First-principles data

crystal  case  theory  remark  surface energy [J/m2]
foordite tin niobate  (001) slab, 11.1 Å film  r2SCAN+D3(BJ)  doubtful: it includes the strain energy of another functional's geometry  0.97